| Formula | Theory | Remark | Activation energy for diffusion along [1-10] (including any defect formation energy) [eV] | Activation energy for diffusion along [11-2] (including any defect formation energy) [eV] | Activation energy difference relative to bulk diffusion, along the easiest direction [eV] | Difference between grain-boundary and bulk activation energies plus segregation energy (lowest-barrier direction) [eV] |
|---|---|---|---|---|---|---|
| intergranular diffusion of manganese along the Σ3(111)[1-10] symmetrical tilt boundary of bcc molybdenum | GGA-PBEsol | the same calculation in r2SCAN missed its lab check | 2.47 | 2.47 | -1.55 | -2.68 |